DFT results

1. Nb4GaC3 in P63/mmc, (10-10) surface: DFT (r2SCAN) electron work function 3.82 eV
2. Er3Tl in #62, (011) surface plane: DFT (r2SCAN) electron work function 3.38 eV
3. face-centered cubic Pd, (331) surface plane: DFT-PBEsol electron work function 5.05 eV [measured: Pd (fcc, Fm-3m): work function 5.12 eV]
4. ZrIr in Pm-3m, (110) surface: DFT (r2SCAN) electron work function 3.80 eV
5. Cu6Sn5 in C2/c, (510) surface: DFT (r2SCAN) electron work function 4.53 eV
6. In5Bi3 in #140, (111) surface plane: r2SCAN+rVV10 electron work function 4.16 eV
7. fcc Ca in Fm-3m, (311) surface: DFT (r2SCAN) electron work function 2.80 eV [measured: Ca (Fm-3m): work function 2.87 eV (photoelectric)]
8. ThIr2Si2 in #129, (111) surface plane: DFT (r2SCAN) electron work function 4.25 eV
9. Sc4BiS2 in #63, (110) surface plane: DFT (r2SCAN) electron work function 3.49 eV
10. Rh5Pt4 in #139, (211) surface plane: DFT (r2SCAN) electron work function 4.92 eV
11. Sc3AsS2 in P-3m1, (01-12) surface: DFT (r2SCAN) electron work function 3.07 eV
12. CoGe2 in #64, (201) surface plane, nonmagnetic calculation: DFT-PBEsol electron work function 4.75 eV